DFT results

CsZnInBr5Cl (P1) / LDA / electron effective mass m*: 0.50 m_e
SrZn2TeO6 (R-3) / HSE06 / electron effective mass m*: 0.38 m_e
SrHOBr (P6_3mc) / WC / electron effective mass m*: 0.34 m_e
MgB2S4 (I4/m) / r2SCAN+D3(BJ)-ATM / electron effective mass m*: 0.61 m_e
Hf2PtSe6 (R-3) / r2SCAN+D3(BJ)+SOC (remark: doubtful) / electron effective mass m*: 1.02 m_e
Sr2NF (strontium nitride fluoride) (Fd-3m) / SOGGA11 / electron effective mass m*: 0.78 m_e
Cs4Au2PSb (Amm2) / PBEsol / electron effective mass m*: 0.44 m_e
KLaS2 (potassium lanthanum sulfide) (P6_3/mmc) / HSE06 / electron effective mass m*: 0.66 m_e
KTlO2 (P-3m1) / r2SCAN / electron effective mass m*: 0.32 m_e
AgBO2 (C2/c) / r2SCAN+D3(BJ) / electron effective mass m*: 0.69 m_e
Ga4C2SSe (I-4) / HSE12s / electron effective mass m*: 0.31 m_e
FrKI2 (R-3m) / r2SCAN / electron effective mass m*: 0.34 m_e
CaHg2ZnS4 (P3m1) / PBEsol / electron effective mass m*: 0.08 m_e
Ca4ClF3At4 (I-42m) / r2SCAN+D3(BJ)-ATM / electron effective mass m*: 0.28 m_e
Cd2MgZn3S2Se4 (P1) / PBEsol / electron effective mass m*: 0.12 m_e
RbLuRuH6 (F-43m) / PBEsol / electron effective mass m*: 0.75 m_e
Li3TaSSe3 (R3m) / PBEsol (remark: doubtful) / electron effective mass m*: 1.64 m_e
NaAgPbSnCl6 (R3) / N12-SX / electron effective mass m*: 1.00 m_e
Ba2SrTl3S3Cl3 (Cm) / LDA / electron effective mass m*: 0.33 m_e
Rb2CaBr2I2 (I4/mmm) / rev-vdW-DF2 / electron effective mass m*: 0.32 m_e
LiCdTeI (R3m) / r2SCAN / electron effective mass m*: 0.16 m_e
half-Heusler ScPtSb (F-43m) / optB88-vdW / electron effective mass m*: 0.13 m_e
Sr4Y3Sc5O16 (Pm) / PBEsol / electron effective mass m*: 0.82 m_e
Mg2Cd2SeS3 (P1) / PBEsol / electron effective mass m*: 0.17 m_e
MgLa2HfO6 (R-3) / SOGGA11 / electron effective mass m*: 2.48 m_e
Tl2SeI4 (I4/mmm) / optB88-vdW / electron effective mass m*: 0.43 m_e
Ba3La4O9 (R-3) / SCAN+rVV10 / electron effective mass m*: 0.47 m_e
Li2GeO3 (lithium metagermanate) (Cc) / r2SCAN / electron effective mass m*: 0.51 m_e
Al2InBNP3 (Cm) / mTASK / electron effective mass m*: 0.16 m_e
Zn2SnSe4 (P-42m) / r2SCAN / electron effective mass m*: 0.15 m_e
CaSc2O4 (calcium scandate) (P2_1/m) / LMBJ / electron effective mass m*: 1.48 m_e
Na3Sc2AlSb3H3 (R3) / r2SCAN (remark: doubtful) / electron effective mass m*: 1.47 m_e